Task: estimate the B3LYP-D4/C-PCM with 12 explicit outer waters result for the aqueous species TeF<sub>6</sub>²⁻ (octahedral, singlet).
Answer: mean Te–F bond distance 2.124 Å, total number of HBs donated to the outer solvating waters 0.00 and count of accepted hydrogen bonds from outer-sphere water 7